DFT results

Crystal  Case  Method  Remark  Result  measured
WIr3 contact to GaAs(001)  -  r²SCAN with HSE06 band edges  this method failed its lab check  n-SBH 0.59 eV; p-SBH 0.64 eV  -
Ima2 Ba2In2O5(100) grown on P63/mmc InGaO3(11-20)  -  r²SCAN+rVV10 with HSE06 band edges  -  barrier height for holes going from Ba2In2O5 to InGaO3 2.73 eV; barrier height for electrons going from InGaO3 to Ba2In2O5 1.62 eV  -
GaN/Hf0.6Ga0.4O1.54N0.17 interface  -  DFT (r2SCAN)  a learned potential made the glass  density of the dielectric 7.554 g cm⁻³; optical permittivity of the dielectric 3.991  -
Cu(111) on La2SiO5(100) (X1 oxyorthosilicate structure)  -  r²SCAN+rVV10  this method failed a lab check: a work of adhesion's change between two substrates  work of separation (WoS) 0.91 J m⁻²; work of adhesion (capped at twice the metal surface energy) 0.91 J m⁻²; wetting angle 121 deg  -
F-43m AlP(111)A grown on Fm-3m Mg2Ge(111)  -  r²SCAN+rVV10 with HSE06 band edges  -  barrier height for holes going from AlP to Mg2Ge -1.15 eV; barrier height for electrons going from Mg2Ge to AlP 0.69 eV  -
Fm-3m Co(100)/Fm-3m HfN(100) stack  -  r²SCAN+rVV10  -  work of interfacial separation 3.01 J m⁻²; shortest distance across the interface 2.13 Å; work function difference (Co minus HfN) 2.18 eV  -
film of Ir(001) on TaN-terminated tungsten carbide-type TaN(10−11)  -  r²SCAN+rVV10  -  interfacial distance 1.96 Å  -
Pnma SrRuO3(010)/Fm-3m Ba2MgWO6(100) stack  -  r²SCAN+rVV10  this method failed a lab check: work of separation  work of interfacial separation 3.14 J m⁻²  -
Pm-3n Mo3Ga(110)/F-43m BAs(110) stack  -  r²SCAN+rVV10  -  shortest distance across the interface 2.21 Å; interface dipole -0.84 eV  -
H as an interstitial at the interface of Mo(110) on 4H-SiC(0001)  0.61×10¹⁴ per cm²  DFT (r2SCAN)  the contact is strongly strained; the reference site may not be converged; an idealized interface; this method failed its lab check on Si and Ge  difference in dopant formation energy, interface minus bulk 4H-SiC -2.67 eV; interface segregation energy E_seg with respect to bulk Mo -0.87 eV  -
PdZn contact to 6H-SiC(000-1)  -  r²SCAN with HSE06 band edges  this method failed its lab check  n-SBH 0.93 eV; p-SBH 1.98 eV  -
a-SiO2/mostly crystalline HfO2 interface with a 50/50 Sn/Zr mixed-oxide layer  -  DFT (r2SCAN)  a learned potential made the glass  threshold voltage shift -0.092 V; increase in total thickness (Δd) 2.719 Å; formation energy per cation from the crystalline oxide 0.605 eV  -
Pm-3m CsAu(110) grown on C2/m AlWO4(20-1)  -  r²SCAN+rVV10 with HSE06 band edges  -  barrier height for holes going from CsAu to AlWO4 1.27 eV; barrier height for electrons going from AlWO4 to CsAu 0.01 eV  -
largely disordered AlPt on amorphous ZrO2  -  DFT (r2SCAN)  a learned potential made the glass; this method failed its lab check  effective work function 3.984 eV  -
Fm-3m GdSb(100) on R-3m NaRhO2(10-14)  -  r²SCAN+rVV10  this method failed a lab check: work of separation  work of interfacial separation 1.34 J m⁻²  -
P-3m1 TiSe2(0001)/P-4m2 HgCdTe2(112) [zincblende (110)] stack  -  r²SCAN+rVV10  this method failed a lab check: work of separation  work of interfacial separation 0.21 J m⁻²  -
Cm ScAl3N4(010) [wurtzite (11-20)] grown on Pbca HfO2(011)  -  r²SCAN+rVV10 with HSE06 band edges  -  barrier height for holes going from ScAl3N4 to HfO2 1.54 eV; barrier height for electrons going from HfO2 to ScAl3N4 0.57 eV  -
ScGe contact to Si(111)  -  DFT (r2SCAN)  -  interface energy E_int 0.64 J m⁻²  -
C2/m TaTe2(20-1)/Im-3m Mo(100) stack  -  r²SCAN+rVV10  -  work of interfacial separation 2.24 J m⁻²; shortest distance across the interface 2.72 Å; work function difference (TaTe2 minus Mo) 1.03 eV  -
SiO2–Co3Tc interface  -  DFT (r2SCAN)  a learned potential made the glass  effective work function 4.218 eV; Φm,vac (separated metal slab) 4.415 eV; work of separation W_sep without relaxation 0.824 J m⁻²  -
Re3B on ZnO(0001)  -  DFT (r2SCAN)  -  interface energy E_int 2.62 J m⁻²  -
Li contact to AlGaN2(000-1)  -  DFT (r2SCAN)  -  interface energy E_int -0.20 J m⁻²  -
I222 Ag2BaSnS4(001) grown on P63mc CdS(11-20)  -  r²SCAN+rVV10 with HSE06 band edges  -  barrier height for holes going from Ag2BaSnS4 to CdS 1.32 eV; barrier height for electrons going from CdS to Ag2BaSnS4 0.45 eV  -
PdIn on AlAs(001)  -  r²SCAN with HSE06 band edges  this method failed a lab check: a barrier's change between two contacts on one III–V crystal; this method failed a lab check: a barrier's change between two nitrides or other such compounds on Si or Ge  n-SBH 0.94 eV; p-SBH 1.05 eV  -
Fm-3m InTe(100) on Pnma CuSbS2(001)  -  r²SCAN+rVV10 with HSE06 band edges  this method failed a lab check: a barrier's change between two metals on one substrate  n-SBH 0.53 eV; p-SBH 1.11 eV  -
Mg substituting for Ga at the Pd(001)/GaAs(001) interface  incorporated dose: 1.56x10^14 at/cm2  hybrid DFT (HSE06)  a coarse k-mesh; an idealized interface; the same calculation in r2SCAN failed its lab check on Si and Ge  n-type SBH modulation by the interfacial dopant, relative to the undoped contact 0.45 eV  -
Pnma LaLuO3(001)/P6322 CaTa4O11(10-12) stack  -  r²SCAN+rVV10  -  work of interfacial separation 2.04 J m⁻²; shortest distance across the interface 1.97 Å; interface dipole -1.69 eV  -
Fddd Ag2SO4(001) grown on P63/mmc WSe2(0001)  -  r²SCAN+rVV10 with HSE06 band edges  -  barrier height for holes going from Ag2SO4 to WSe2 -1.38 eV; barrier height for electrons going from WSe2 to Ag2SO4 0.37 eV  -
In on ZnSe(110)  -  r²SCAN with HSE06 band edges  this method failed a lab check: a barrier's change between two contacts on one III–V crystal; this method failed a lab check: a barrier's change between two nitrides or other such compounds on Si or Ge  n-SBH 0.42 eV; p-SBH 1.87 eV  In on ZnSe: Schottky barrier for electrons 0.91 eV (300 K)
In0.125Ga0.875N/GaN on In0.125Ga0.875N(0001)  -  HSE06 + spin-orbit coupling  this method failed a lab check: barrier for holes  barrier height for holes going from In0.125Ga0.875N to GaN 0.060 eV  -
P21/m ZrTe3(001)/F-43m CdTe(110) stack  -  r²SCAN+rVV10  this method failed a lab check: work of separation  work of interfacial separation 0.24 J m⁻²  -
F-43m InSb(110)/I4mm BaSrTi2O6(100) [perovskite (110)] stack  -  r²SCAN+rVV10  -  work of interfacial separation 0.62 J m⁻²; shortest distance across the interface 2.17 Å; interface dipole 0.77 eV  -